DFT results

| Crystal | Case | Theory | Remark | Cobalt 2p3/2 core-electron binding energy shift (ΔCEBE) from the same level in the substrate [eV] |
|---|---|---|---|---|
| bare Co(0001) | surface Co atom (bonded to 9 Co, and to N of the adsorbate; 0.1 Å above the adsorbate-free surface's top heavy atom) beside the adsorbed product of the step NH3 → NH2* + H* (NH3 dissociates at a bond to H), coverage 1.19 per nm² | RPBE ΔSCF on r2SCAN+rVV10 geometries | the product may have lower forms; about the mean of a spin-split line | -0.01 |